Calculated properties

## 4H-ZnS in P63mc, started as P63mc (form 2)
rev-vdW-DF2 results
remark: doubtful: it includes the strain energy of another functional's geometry
energy relative to the P63mc (form 1) structure: 1.15 meV/atom